First-principles data

Crystal, Space group, Case, Method, Remark, Result
Cu2HPS4, #1, -, GGA-PBEsol, -, volume 16 Å³/atom
Ba3HfFe2O9, P-3m1, "neutral Fe vacancy, 30-atom cell", SOGGA11-X, doubtful, theoretical gap between filled and empty levels 0.000 eV
PtTe5, #65, -, r2SCAN meta-GGA, -, density of states within about 0.2 eV of the Fermi level 0.256 states/eV per atom
Sr2Nb2O7, #12, "neutral Nb monovacancy, supercell size: 33 atoms, reference: pure elements", HSE06 hybrid DFT, -, formation energy 13.9 eV
Li4ZnN2, #166, "neutral N monovacancy, 28 atoms/cell", r2SCAN meta-GGA, doubtful, net spin moment of the cell 0.156 μB; largest spin moment on one atom 0.012 μB
Ta4W3, #139, -, HSE06 hybrid DFT, -, density of states within about 0.4 eV of the Fermi level 0.702 states/eV per atom
Cr3Ru, P4/mmm, "(110) surface, 8.0 Å film", SevenNet-l3i5 (machine-learned potential), -, surface energy 2.8 J/m2
CdZn3S2Te2, #160, "Zn-site Al (next to 1 S and 3 Te), substituted fraction x = 1/12", HSE06 hybrid DFT, -, theoretical widest gap near the Fermi level 0.623 eV; theoretical gap between filled and empty levels 0.000 eV
CdAt2, Fdd2, -, r2SCAN meta-GGA, -, electron effective mass 0.22 m_e
Mg2Ga, #155, "(10-10) surface plane, 9.2 Å thick film", MACE-MPA-0 (machine-learned potential), -, surface energy 0.6 J/m2
TlCu3Se2, -, "(100) surface slab, ~14 Å thick, outermost Se replaced by Te", GGA-PBEsol, -, density of states within about 0.2 eV of the Fermi level 0.221 states/eV per atom
MgSc6Ir5, #71, -, GGA-PBEsol, -, lowest optical phonon at the zone centre (negative if imaginary) 83.01 cm⁻¹
TiGeSe6, #2, "Ti-site Y, substituted fraction x = 1/4", HSE06+D3(BJ), -, substitution energy -0.1 eV
SrPdAgSi2, #119, -, r2SCAN+rVV10, -, density of states within about 0.2 eV of the Fermi level 0.402 states/eV per atom
BaPt2Al2, #129, "(1 0 0) surface plane, 6.6 Å thick film", PBEsol+SOC, doubtful: it includes the strain energy of another functional's geometry, surface energy 1.0 J/m2
Ti2TaMo6, #12, "(1 0 0) surface plane, 7.7 Å thick film", r2SCAN meta-GGA, -, density of states within about 0.2 eV of the Fermi level 1.036 states/eV per atom
MgHg2S3, Cmc21, -, GGA-PBEsol, -, theoretical band gap 0.7 eV
Ag8Ge, -, "(100) surface slab, ~9 Å thick, outermost Ag replaced by Au", GGA-PBEsol, doubtful, density of states within about 0.2 eV of the Fermi level 0.250 states/eV per atom
Co2Pt2Ni5, #12, -, HSE06 hybrid DFT, doubtful: it relaxed to a cell whose proportions differ from the given one's by over 8%, volume 13 Å³/atom
RhNbO4, #13, "(0 1 0) surface plane, 11.4 Å thick film", HISS, -, theoretical smallest direct gap 3.415 eV
TiSTe, #10, "Te-site Se, substituted fraction x = 1/8", optPBE-vdW, doubtful: it includes the strain energy of another functional's geometry, substitution energy -0.6 eV
Ba2PtGa, #160, "(11-20) surface plane, 9.0 Å thick film", GGA-PBEsol, -, work function 2.7 eV
LaCo4B4, #86, "(0 0 1) surface plane, 3.8 Å thick film", GGA-PBEsol, -, work function 4.5 eV
Na2MgH4Se2O10, #2, "Na-site Pb, substituted fraction x = 1/4", r2SCAN meta-GGA, -, net spin moment of the cell 1 μB; largest spin moment on one atom 0.412 μB